[r²SCAN+rVV10] cubic SrGe2S5 [Fd-3m]: compression modulus = 38 GPa
[r²SCAN] orthorhombic Ti5Ru6Sb [Immm]: compression modulus = 230 GPa
[r²SCAN] tetragonal MgNbPt6 [P4/mmm]: compression modulus = 234 GPa
[r²SCAN] tetragonal Y2ZrGa2 [P4/mbm]: compression modulus = 78 GPa
[r²SCAN] orthorhombic RhIr5Al6 [Cmmm]: compression modulus = 245 GPa
[r²SCAN] orthorhombic CaMg2Ni [Cmcm]: compression modulus = 44 GPa
[r²SCAN] Cu3PS4 [I-42m]: compression modulus = 89 GPa
[r²SCAN] RbSi [I41/acd]: compression modulus = 17 GPa
[r²SCAN] Zr2Al3Si2 [C2/m]: compression modulus = 127 GPa
[r²SCAN] monoclinic Ti2Nb4C3S3 [C2/c]: compression modulus = 195 GPa
[r²SCAN] rhombohedral YAuO2 [R-3m]: compression modulus = 125 GPa
[r²SCAN] tetragonal ScAu5Zn4 [P4/mmm]: compression modulus = 129 GPa
[r²SCAN] Zr5MoZn4 [P4/mmm]: compression modulus = 118 GPa
[r²SCAN+rVV10] orthorhombic BaPtBi3 [Pmn21]: compression modulus = 57 GPa
[r²SCAN+rVV10] Ca2Bi10O17 [P1]: compression modulus = 41 GPa
[r²SCAN] hexagonal TaNiIr [P63/mmc]: compression modulus = 290 GPa
[r²SCAN] rhombohedral Ti2Fe3Sb2 [R3m]: compression modulus = 86 GPa
[r²SCAN] hexagonal YFeCo [P-6m2]: compression modulus = 108 GPa
[r²SCAN] monoclinic Sr7Ir4O15 [P21]: compression modulus = 122 GPa
[r²SCAN] tetragonal CaPd2SiP [I4mm]: compression modulus = 121 GPa
[r²SCAN+rVV10] monoclinic C9H5BrO2 [P21]: compression modulus = 14 GPa
[r²SCAN+rVV10] BaBAsS4 [Pnma]: compression modulus = 32 GPa
[r²SCAN] monoclinic Ca2CoGa2 [C2/m]: compression modulus = 45 GPa
[r²SCAN] cubic LiCa4B3N6 [Im-3m]: compression modulus = 92 GPa